DFT results

With ωB97X-D3(BJ), we obtain for the gas-phase oxidative addition Rh(C2H4)Cp + CH3OH → RhH(C2H4)(CH3O)Cp a Hirshfeld charge of the rhodium atom in the product of 0.42 e.

With r2SCAN+rVV10, we obtain for NO adsorbed on Ir(111), with a quarter layer of O in fcc hollows (2×2) (coverage 0.98 per nm², intact) (remark: not checked against measurements) an energy of adsorption, negative when adsorption is favorable of -2.25 eV.